Task: estimate the LAK on r²SCAN geometries result for a Zn atom (bonded to 4 O; 2.48 Å from the defect) at interstitial H (charge +1; as a hydroxyl; nearest metals Zn at 2.4 Å, Zn at 2.4 Å, Zn at 2.5 Å, Zn at 2.5 Å and Zn at 2.7 Å) in amorphous gallium-zinc oxide (1:5 Ga:Zn) (remark: such values missed their lab check; a learned potential made the glass).
Answer: ⁶⁷Zn NQCC (C_Q) 20.1 MHz

Q: What does r2SCAN give for a Zn atom (bonded to 4 O; 2.27 Å from the defect) at interstitial H (charge -1; as a hydroxyl; nearest metals Zn at 2.3 Å, Zn at 2.3 Å, Zn at 2.5 Å, Zn at 2.5 Å and In at 2.6 Å) in amorphous indium-zinc oxide (1:5 In:Zn) (remark: such values missed their lab check; a learned potential made the glass; it may ionize in a larger cell; metals trap two of the electrons, and in HSE06 such forms are almost never as stable as charge +1)?
A: The ⁶⁷Zn NQCC (C_Q) is -6.1 MHz and the quadrupolar asymmetry is 0.49.

Q: What does HSE06 on r²SCAN geometries give for a Zn atom (bonded to 5 O; 3.63 Å from the defect) at an O vacancy holding one H (charge -1; as H on metal; the missing O was bonded to 1 Ga and 3 Zn; nearest metals Zn at 1.9 Å, Zn at 2.0 Å, Ga at 2.1 Å, Zn at 2.7 Å and Ga at 2.8 Å) in non-crystalline In–Ga–Zn oxide with [In]:[Ga]:[Zn] = 1:3:6 (remark: such values missed their lab check; a learned potential made the glass; metals trap two of the electrons, and in HSE06 such forms are almost never as stable as charge +1)?
A: The ⁶⁷Zn NQCC (C_Q) is 18.8 MHz.

Task: estimate the LAK on r²SCAN geometries result for a Zn atom (with a share of the trapped electrons; neighbours O at 1.94, 2.01 and 2.16 Å; nearest metal Ga at 2.53 Å; 1.73 Å from the defect) at an O vacancy with one H 2.5 Å away (charge -1; as H on metal; the missing O was bonded to 1 Ga and 2 Zn; the metals nearest to the vacant site are Ga at 1.6 Å, Zn at 1.7 Å, Zn at 2.2 Å, Ga at 2.9 Å and Ga at 3.3 Å) in amorphous gallium-zinc oxide (1:1 Ga:Zn) (remark: such values missed their lab check; a learned potential made the glass; metals trap two of the electrons; the sign means little, as η is near 1).
Answer: ⁶⁷Zn NQCC (C_Q) 23.8 MHz and quadrupolar asymmetry 0.92

Q: What does LAK on r²SCAN geometries give for a Zn atom (bonded to 5 O; to 4 O without the defect; 2.56 Å from the defect) at an O vacancy holding one H (charge +1; as H on metal; the missing O was bonded to 2 In and 2 Zn; nearest metals Zn at 1.9 Å, In at 2.3 Å, Zn at 2.6 Å, In at 2.7 Å and Zn at 3.1 Å) in amorphous indium-zinc oxide (1:2 In:Zn) (remark: such values missed their lab check; a learned potential made the glass)?
A: The ⁶⁷Zn NQCC (C_Q) is -24.9 MHz.

Task: estimate the r2SCAN result for a Zn atom (bonded to 4 O; 3.86 Å from the defect) at interstitial H (charge +1; as a hydroxyl; nearest metals Zn at 2.4 Å, Ga at 2.4 Å, Zn at 2.5 Å, Zn at 2.7 Å and Ga at 2.9 Å) in amorphous gallium-zinc oxide (1:2 Ga:Zn) (remark: such values missed their lab check; a learned potential made the glass; the sign means little, as η is near 1).
Answer: ⁶⁷Zn NQCC (C_Q) 17.9 MHz and quadrupolar asymmetry 0.91

Q: What does LAK on r²SCAN geometries give for a Zn atom (bonded to 4 O; 3.50 Å from the defect) at an O vacancy holding one H (charge +1; as H on metal; the missing O was bonded to 4 Zn; nearest metals Zn at 1.9 Å, Zn at 2.0 Å, Zn at 2.0 Å, Zn at 3.0 Å and Zn at 3.5 Å) in amorphous indium-zinc oxide (1:3 In:Zn) (remark: such values missed their lab check; a learned potential made the glass)?
A: The ⁶⁷Zn NQCC (C_Q) is -14.1 MHz.

Q: What does r2SCAN give for a Zn atom (neighbours O at 1.87, 1.94 and 2.01 Å; H at 1.63 Å; nearest metal Ga at 3.00 Å; 1.63 Å from the defect) at interstitial H (charge -1; as H on metal; nearest metals Zn at 1.6 Å, Zn at 1.7 Å, Zn at 2.8 Å, Ga at 3.0 Å and Zn at 3.1 Å) in amorphous gallium-zinc oxide (2:1 Ga:Zn) (remark: such values missed their lab check; a learned potential made the glass; usually not the lowest form at this charge)?
A: The ⁶⁷Zn NQCC (C_Q) is -14.3 MHz and the quadrupolar asymmetry is 0.72.

Task: estimate the HSE06 on r²SCAN geometries result for a Zn atom (neighbours O at 1.91, 1.92, 1.93 and 2.16 Å; nearest metal Zn at 2.71 Å; 2.91 Å from the defect) at an O vacancy (charge +2; the missing O was bonded to 3 In and 1 Zn; nearest metals In at 2.3 Å, In at 2.5 Å, In at 2.6 Å, In at 2.8 Å and Zn at 2.9 Å) in amorphous indium-zinc oxide (2:1 In:Zn) (remark: such values missed their lab check; a learned potential made the glass; includes a lasting rearrangement of the glass).
Answer: ⁶⁷Zn NQCC (C_Q) 26.6 MHz and quadrupolar asymmetry 0.46

Task: estimate the HSE06 on r²SCAN geometries result for a Zn atom (neighbours O at 1.92, 1.99 and 2.00 Å; H at 1.58 Å; nearest metal In at 3.02 Å; 1.58 Å from the defect) at an O vacancy with one H 3.7 Å away (charge -1; as H on metal; the missing O was bonded to 1 In, 1 Ga and 2 Zn; the metals nearest to the vacant site are Zn at 1.6 Å, In at 2.0 Å, In at 2.2 Å, Zn at 2.3 Å and Ga at 3.0 Å) in non-crystalline In–Ga–Zn oxide with [In]:[Ga]:[Zn] = 4:2:3 (remark: such values missed their lab check; a learned potential made the glass; it may ionize in a larger cell; metals trap two of the electrons, and in HSE06 such forms are almost never as stable as charge +1).
Answer: ⁶⁷Zn NQCC (C_Q) -21.0 MHz and quadrupolar asymmetry 0.55

Q: What does HSE06 on r²SCAN geometries give for a Zn atom (bonded to 4 O; 3.71 Å from the defect) at interstitial H (charge -1; as H on metal; nearest metals Zn at 1.5 Å, Zn at 1.8 Å, Zn at 1.9 Å, Zn at 2.9 Å and Zn at 3.4 Å) in amorphous In-Ga-Zn oxide (In:Ga:Zn = 2:1:3) (remark: such values missed their lab check; a learned potential made the glass; usually not the lowest form at this charge; includes a lasting rearrangement of the glass)?
A: The ⁶⁷Zn NQCC (C_Q) is 10.3 MHz.

Q: What does LAK on r²SCAN geometries give for a Zn atom (bonded to 3 O and 1 H; to 4 O without the defect; 1.74 Å from the defect) at an O vacancy holding one H (charge +1; as H on metal; the missing O was bonded to 1 In and 2 Zn; nearest metals Zn at 1.9 Å, Zn at 2.0 Å, In at 2.3 Å, Zn at 2.8 Å and Zn at 3.1 Å) in non-crystalline In–Ga–Zn oxide with [In]:[Ga]:[Zn] = 5:1:6 (remark: such values missed their lab check; a learned potential made the glass; includes a lasting rearrangement of the glass)?
A: The ⁶⁷Zn NQCC (C_Q) is -26.9 MHz.